{"formula": "orthorhombic NiCu", "sg": "#65", "xc": "PBEsol", "mean Fermi speed [10⁵ m/s]": 3.344, "energy difference ΔE with respect to the P4/mmm phase [meV atom⁻¹]": 17.14}